Calculated properties

| compound | system | method | remark | result | lab value |
|---|---|---|---|---|---|
| a-ErNbO₄ on top of Si₃Ge | - | r2SCAN with hybrid band edges | a learned potential made the glass; this method failed its lab check; 4f levels left out | ΔEc (ErNbO₄ relative to Si₃Ge) 0.683 eV; ΔEv (hole barrier) 3.765 eV | - |
| I4/mmm Pt2Si(100) on F-43m CdSe(100) | - | r2SCAN+rVV10 with HSE06 band edges | this method failed a lab check: a barrier's change between two metals on one substrate | Ec − EF at the interface 0.39 eV; EF − Ev at the interface 1.00 eV | - |
| cubic ZnGa₂O₄(100) covered by cubic ErSb(100) | - | r2SCAN+rVV10 with HSE06 band edges | this method failed a lab check: a barrier's change between two metals on one substrate; 4f levels left out | Ec − EF at the interface 0.39 eV; EF − Ev at the interface 4.03 eV | - |
| C-type Gd₂O₃(110) covered by orthorhombic perovskite SrRuO₃(100) | - | r2SCAN+rVV10 with HSE06 band edges | this method failed a lab check: a barrier's change between two metals on one substrate; 4f levels left out | Ec − EF at the interface 1.63 eV; EF − Ev at the interface 3.76 eV | - |
| La(111) on a rhombohedral trifluoride-structured AlF₃(11−20) substrate | - | r2SCAN+rVV10 with HSE06 band edges | - | Ec − EF at the interface 2.42 eV | - |
| Y5Sn3 on Si(110) | - | r2SCAN with HSE06 band edges | this method failed its lab check | Ec − EF at the interface 0.21 eV; EF − Ev at the interface 0.91 eV | - |
| Pt3Zn on 6H-SiC(000-1) | - | r2SCAN with HSE06 band edges | this method failed its lab check | Ec − EF at the interface 0.83 eV; EF − Ev at the interface 2.08 eV | - |
| tetragonal Zn₃P₂(101) covered by hexagonal NiSb(0001) | - | r2SCAN+rVV10 with HSE06 band edges | this method failed a lab check: a barrier's change between two metals on one substrate | Ec − EF at the interface 0.78 eV; EF − Ev at the interface 0.39 eV | - |
| C₄₉-TiSi₂ on Si(111), with interfacial Mg | - | r2SCAN with HSE06 band edges | this method failed its lab check | Ec − EF at the interface 0.38 eV; EF − Ev at the interface 0.74 eV | - |
| HfRh₃ on ZnO(10-10) | - | r2SCAN with HSE06 band edges | this method failed its lab check | Ec − EF at the interface -0.31 eV; EF − Ev at the interface 2.81 eV | - |
| Ge in place of Si at the interface of Sc3Si5(11-20) on Si(001) | 1.12×10¹⁴ per cm² | hybrid DFT (HSE06) | an idealized interface; the same calculation in r2SCAN failed its lab check | n-type Schottky barrier height 0.16 eV; hole barrier height 0.99 eV | - |
| trigonal Si₃N₄(10-10) covered by hexagonal NbB₂(0001) | - | r2SCAN+rVV10 with HSE06 band edges | this method failed a lab check: a barrier's change between two metals on one substrate | Ec − EF at the interface 3.84 eV; EF − Ev at the interface 2.30 eV | - |
| Ni(111) on ZrO2(210) (polar orthorhombic hafnia structure) | - | r2SCAN+rVV10 with HSE06 band edges | - | Ec − EF at the interface 2.10 eV | Ni on ZrO2 (cubic): Schottky barrier for electrons 2.04 eV (single crystal, (001) face, yttria-stabilised, about 0.5 monolayer Al at interface, from gap 5.80 eV minus hole barrier, XPS) |
| Co₂Si on SiGe(001) | - | r2SCAN with HSE06 band edges | - | Ec − EF at the interface 0.63 eV; EF − Ev at the interface 0.40 eV | - |
| ScB₁₂ on Si(111) | - | r2SCAN with HSE06 band edges | this method failed its lab check | Ec − EF at the interface 0.08 eV; EF − Ev at the interface 1.04 eV | - |
| Pm-3m LaSn3(110) on P-4m2 InGaP2(100) [zincblende (110)] | - | r2SCAN+rVV10 with HSE06 band edges | this method failed a lab check: a barrier's change between two metals on one substrate | Ec − EF at the interface 1.02 eV; EF − Ev at the interface 0.76 eV | - |
| amorphous Hf0.6Ta0.4O2.2 on GaN | - | r2SCAN with hybrid band edges | a learned potential made the glass; this method failed a lab check: barrier for electrons | ΔEc (Hf₀.₆Ta₀.₄O₂.₂ relative to GaN) 1.575 eV | - |
| LaSi₂ on AlSb(110) | - | r2SCAN with HSE06 band edges | this method failed a lab check: a barrier's change between two contacts on one III–V crystal; this method failed a lab check: a barrier's change between two nitrides or other such compounds on Si or Ge | Ec − EF at the interface 0.77 eV; EF − Ev at the interface 0.80 eV | - |
| R-3m PtTe(0001) on P42/nmc ZrO2(001) | - | r2SCAN+rVV10 with HSE06 band edges | this method failed a lab check: a barrier's change between two metals on one substrate | Ec − EF at the interface 2.30 eV; EF − Ev at the interface 3.39 eV | - |
| a-Zr₀.₉P₀.₁O₂.₀₅ on top of 4H-SiC | - | r2SCAN with hybrid band edges | a learned potential made the glass; this method failed a lab check: barrier for electrons | ΔEc (Zr₀.₉P₀.₁O₂.₀₅ relative to 4H-SiC) 0.452 eV | - |
| Se substituting for Si at the TiSi(001)/Si(111) interface | 2D concentration of 1.95×10¹⁴ atoms per cm² | DFT (r2SCAN) | a lone dopant may differ; an idealized interface; this method failed its lab check | n-type Schottky barrier height 0.11 eV; hole barrier height 0.66 eV | - |
| a-Y₂O₃ on top of Si | - | r2SCAN with hybrid band edges | a learned potential made the glass; this method failed its lab check | ΔEc (Y₂O₃ relative to Si) 1.638 eV; ΔEv (hole barrier) 2.708 eV | the interface of Si with Y2O3: conduction band offset 3.3 eV (Y2O3's edge is the higher, film, XPS), valence band offset 1.6 eV (Si's edge is the higher, film, XPS) |
| B substituting for Ge at the NiGe(212)/Ge(001) interface | 2D concentration of 1.55×10¹⁴ atoms per cm² | DFT (r2SCAN) | the Fermi level reaches a band edge; an idealized interface; this method failed its lab check | n-type Schottky barrier height 0.40 eV; hole barrier height -0.04 eV | - |
| 1L-phosphorene/NiTe₂ interface | - | r2SCAN+rVV10 with HSE06 band edges | this method failed a lab check: a barrier's change between two contacts, against spectra | Ec − EF at the interface 0.723 eV; EF − Ev at the interface 0.794 eV | - |